[CCSD(T)//ωB97X-D3(BJ)] gas-phase dissociative electron attachment e⁻ + V(OiPr) → V⁻ + OiPr (remark: not checked against measurements): thermochemical threshold Eth(0 K) = 3.62 eV
[r²SCAN+rVV10] (111) face of silicon with one hydrogen atom chemisorbed on each outermost atom, band of the antisymmetric Mo-O stretch of O bonded to Mo (one mode per cell) at the reacting site after the step Si-H* + MoO2Cl2 → Si-MoO2Cl* + HCl, computational cell 1.2 nm² in area (remark: the product may have lower forms): mean internuclear distance r of the bonds taking part in the stretch = 1.687 angstrom, Cartesian interatomic force constant along the bond = 48.7 eV/Å²
[r2SCAN meta-GGA] amorphous In-Ga-Zn oxide (In:Ga:Zn = 1:3:2), interstitial H (charge -1) (remark: not checked against measurements; a learned potential made the glass; without the cell's charged background, about 0.2 eV higher per unit of positive charge; with the core hole its sign may differ; some sites aren't minima in HSE06; some sites include a lasting rearrangement of the glass; most sites probably have a lower form): initial-state O 1s core-electron binding energy shift (ΔCEBE) from the same atoms in the defect-free host, averaged over O within 4 Å of the defect, mean of 20 sites sampled = -0.10 eV, minimum over 20 defect sites of the mean initial-state O 1s core-level binding-energy shift of O atoms within 4 Å of the defect, relative to the same atoms without the defect = -0.26 eV, maximum over 20 defect sites of the mean initial-state O 1s core-level binding-energy shift of O atoms within 4 Å of the defect, relative to the same atoms without the defect = 0.03 eV
[r²SCAN with HSE06 band edges] α-alumina [R-3c, No. 167], Cu_i (remark: a lower state may be missing; less sure for a partly filled d or f shell; the host's gap may be too narrow): trap level Et − Ev (+1/+2) = 2.89 eV, trap depth Ec − Et (+1/+2) = 5.22 eV
[r2SCAN meta-GGA] Te segregated at the Σ9 (221)[1-10] symmetric tilt grain boundary in fcc Ag, solute at the most compressed Ag site of the GB, 1 atom per 0.76 nm² (remark: this method missed its lab check): impurity segregation energy with respect to the substitutional position in bulk Ag (negative = attractive) = 0.12 eV
[PBE0-D3(BJ)/SMD//B3LYP-D4 with 12 explicit outer waters] [Ni(H2O)6]²⁺ + CO3²⁻ = [Ni(CO3)(H2O)4] + 2 H2O (aqueous), ligand, in any protonation state: carbonate (remark: the same calculation in ωB97M-V/SMD missed its lab check; the method's mean absolute error on like measurements is 2.2 log units): log K for binding at 25 °C = 10.1
[r²SCAN+rVV10] OH-terminated β-Ga2O3(010) with 5.8 terminal OH/nm² plus 5.8 bridging OH/nm², reaction O-H* + SiMe3(NMe2) → O-SiMe3* + HNMe2 (first ligand exchange), slab model with a 1.37 nm² lateral cell: ΔZPE_ads before reaction = 0.02 eV, ZPE contribution to the overall reaction energy, with reactants and products both at infinite separation = 0.05 eV
[r²SCAN ΔSCF on r²SCAN+rVV10 geometries] gaseous tetrachlorooxotungsten (WOCl4), W atom (bonded to O and 4 Cl), isolated molecule (remark: its lab check passed, but lacked some of these elements; functionals disagree widely; less sure for a transition metal in a compound): ΔBE(W 4f7/2) vs. gas-phase WF6 (reference W bonded to 6 F) = -2.98 eV, initial-state contribution to the tungsten 4f7/2 chemical shift from tungsten with 6 bonded fluorine neighbours in WF6 vapour = -1.98 eV, screening term in ΔEB(W 4f7/2) relative to W bound to 6 F in WF6(g) = -1.00 eV
[r²SCAN-D4//ωB97X-D3(BJ)] prereaction complex for the ligand exchange RhCl(CO)2(g) + Si2H6(g) → RhH(CO)2(g) + SiH3SiH2Cl(g), singlet state (remark: not checked against measurements): H_rel (298 K, separated reactants as zero) = -90.5 kJ mol⁻¹
[r²SCAN-D4//ωB97X-D3(BJ)] gas-phase dissociative ionization e⁻ + SeH(NMe2) → Se(NMe2)⁺ + H + 2 e⁻ (remark: not checked against measurements): thermochemical threshold Eth(0 K) = 10.39 eV
[r²SCAN+rVV10] GaN (0001) growth surface, 2×2, with N adatoms and H surface coverage, reaction GaCl3(g) + H* → GaCl2* + HCl(g) (exchange with a surface group; the molecule's Cl atom bonds to the surface group's H atom, and the rest of the molecule stays on the surface) at a surface N adatom, slab model with a 1.05 nm² lateral cell: ΔZPE_ads before reaction = 0.03 eV, ZPE contribution to the overall reaction energy, with reactants and products both at infinite separation = -0.13 eV
[r²SCAN ΔSCF on r²SCAN+rVV10 geometries] amorphous InGaZnO4 bearing 6.9 OH groups per square nanometer, C atom (in CH4AlO; bonded to 3 H and Al) of the adsorbed product of the step O-AlMe2* + H2O → O-AlMe(OH)* + CH4 (earlier: AlMe3 monomer binds at O-H and loses Me as CH4), 0.86 nm⁻² coverage (remark: its lab check passed, but had no case like this; one small patch, and a learned potential made the glass; the surface is metastable, as it has a lower form; the product may have lower forms): carbon 1s ionisation energy referred to the adsorbate-free surface's vacuum level after calibration against a single measured line = 287.80 eV
[HSE06 hybrid DFT] wurtzite beryllium oxide, Ni_i (remark: a lower state may be missing; less sure for a partly filled d or f shell; a charge may not be stable; the carriers may be the host's own; the host's gap may be too narrow; this method missed its lab check): trap level Et − Ev (+2/+3) = 0.09 eV, trap depth Ec − Et (+2/+3) = 9.47 eV
[B2GP-PLYP-D3(BJ)//ωB97X-D3(BJ)] the gas-phase dissociative electron attachment e⁻ + TaF2 → TaF + F⁻ (remark: not checked against measurements; a ground state's spin is unsure; spin-contaminated): thermochemical threshold Eth(0 K) = 3.25 eV
[r2SCAN meta-GGA] A15 Mo3Al [Pm-3n] (remark: not checked against measurements): Al-s fraction of the projected DOS at the Fermi energy = 1 %, Al-p fraction of the projected DOS at the Fermi energy = 9 %, percentage Al d character of the projected density of states at the Fermi level = 1 %, Mo-s fraction of the projected DOS at the Fermi energy = 1 %, Mo-p fraction of the projected DOS at the Fermi energy = 3 %, percentage Mo d character of the projected density of states at the Fermi level = 86 %
[r²SCAN+rVV10//rev-vdW-DF2] Ni(tmeda)Cl2 adsorbed on Ni/Si-terminated NiSi(111), tmeda: tetramethylethylenediamine (remark: the same calculation in rev-vdW-DF2 missed its lab check on binding energies; may be bound too weakly, as this method favours another spin): ΔG_ads (harmonic approximation, 200 °C, 10 Pa) = -0.87 eV, ΔG_ads (harmonic approximation, 300 °C, 10 Pa) = -0.61 eV, ΔG_ads (harmonic approximation, 400 °C, 10 Pa) = -0.35 eV
[r2SCAN meta-GGA] Si2N2O [Cmc21], vacancy of Si, net spin 0 μB at charge 0 and 1 μB at charge -1, in a metastable form at charge -1 (remark: one charge is never the lowest (negative U); such values missed their lab check): PL FWHM (0 K, electron capture, initial charge 0) = 0.68 eV, emission linewidth at 0 K for hole capture by the -1 charge state = 0.64 eV
[r2SCAN meta-GGA] InGaZnO4 (R3m) with Hf on 25% of the In sites (3.1×10²¹ cm⁻³), crystal with Ga and Zn in separate layers, periodic array of neutral dopants, at the undoped r2SCAN lattice, no spin-orbit coupling (remark: not checked against measurements): Fermi level position with respect to the conduction band edge (EF − Ec) = 1.835 eV
[ωB97M-V/SMD//B3LYP-D4 with no outer waters] aqueous [Pd(OH)6]²⁻, octahedral, singlet: IAO partial charge of Pd = 1.65 e, average IAO charge per hydroxide ligand = -0.61 e, charge of the most positive hydrogen atom in the intrinsic atomic orbital basis = 0.369 e
[transition-state theory on r²SCAN+rVV10] bare TiN(100), reaction Ru(EtCp)(dmpd) → Ru(EtCp)* + dmpd* (Ru(EtCp)(dmpd) = (2,4-dimethylpentadienyl)(ethylcyclopentadienyl)ruthenium) at a full inhibitor layer of acetic acid (bound by AcOH → C2H3O2* + ½ H2; 5.6 per nm²), 1.78 nm² cell, gas at 10 Pa (remark: not checked against measurements; from a constrained structure, not a true saddle; its electronic state is in doubt; the final products' energy is unknown; with estimated vibrations): log10 of the net rate per site in s⁻¹ at 150 °C, for this reaction in the absence of competing ones = -80.1, log10 of the net rate per site in s⁻¹ at 250 °C, for this reaction in the absence of competing ones = -65.1, log10 of the net rate per site in s⁻¹ at 350 °C, for this reaction in the absence of competing ones = -54.8
[DFT-LDA] zinc and zirconium co-doped GaN, hexagonal BN-like polymorph with planarity enforced, 25% and 25% of cation sites respectively, fully relaxed, single Ga24Zn12Zr12N48 SQS (remark: not checked against measurements): unit-cell edge length a = 3.417 angstrom, lattice parameter c = 4.634 angstrom
[PBE0-D3(BJ)//ωB97X-D3(BJ)] gaseous N2F4, name: tetrafluorohydrazine (remark: not checked against measurements): AEA to a weakly bound anionic complex of fragments = 2.24 eV, anion vertical detachment energy (anion consists of loosely bound fragments) = 5.04 eV
[harmonic transition-state theory on RPBE//rev-vdW-DF2] the reaction Rh(acac)(CO)2* + O* → Rh(acac)(CO)* + CO2* on Rh(111) precovered with 7.6 O per nm², 1.57 nm² cell, acac: acetylacetonate (remark: the layer rearranges into a higher form than its reference, and a lower one may exist; the search may have missed a lower arrangement of the layer; the barrier may be too low, as DFT didn't follow the whole path; DFT didn't follow the whole path; may be too fast, as any rise to the separated fragments isn't counted): log10 of the forward rate constant in s⁻¹ at 200 °C, per site at unit coverages = 1.6, log10 of the forward rate constant in s⁻¹ at 300 °C, per site at unit coverages = 3.6, log10 of the forward rate constant in s⁻¹ at 400 °C, per site at unit coverages = 5.1
[PBEsol ΔSCF on r²SCAN+rVV10 geometries] bare Ru(0001), Si atom (in C3H9Si; bonded to 3 C, and to 3 Ru of the surface) of reacted SiHMe3 (split into C3H9Si (on Ru) and H (on Ru)), coverage 0.99 per nm² (remark: its lab check passed, but had no case like this; other products may be lower): binding energy of the Si 2p3/2 photoemission line (zero at the Fermi level, calibrated using one measured line) = 99.70 eV